Computed values

Formula & Symmetry & Case & Theory & Remark & E_f [eV per atom] \\
\hline
Al5GaAsP5 & Pmm2, No. 25 & - & LDA & doubtful: it includes the strain energy of another functional's geometry & -0.54 \\
Al4PN3 & - & sheet & SevenNet-0 (machine-learned potential) & - & -0.54 \\